DFT results

NaAg₂Br₄ (Imma) | r2SCAN+rVV10 | absorption cross section per unit volume of a small sphere in water from 400 to 700 nm 5.0 μm²/μm³ | absorption cross section per unit volume of a small sphere in water from 700 to 1350 nm 23 μm²/μm³
La₈Si₃Te₄S (R3̄m) | r2SCAN+rVV10 | absorption cross section per unit volume of a small sphere in water from 400 to 700 nm 13 μm²/μm³ | absorption cross section per unit volume of a small sphere in water from 700 to 1350 nm 7.0 μm²/μm³